When AlCSiY2 (#123) (on the lattice of Y2GaAlC) is calculated with DFT-r2SCAN, the density of states within about 0.2 eV of the Fermi energy is 0.459 states/eV per atom.
When Pt3SSe2Te3 (#156) (+3% uniaxial strain along [1-100]) is calculated with r²SCAN+rVV10 (remark: doubtful), the density of states within about 0.2 eV of the Fermi energy is 0.300 states/eV per atom.
When La2Fe2Al2C (C2/m) is calculated with DFT (LDA), the density of states within about 0.2 eV of the Fermi energy is 0.715 states/eV per atom.
When V2Te (I4/mmm) is calculated with AM05, the density of states within about 0.2 eV of the Fermi energy is 1.187 states/eV per atom and the average vF is 2.864 10⁵ m/s.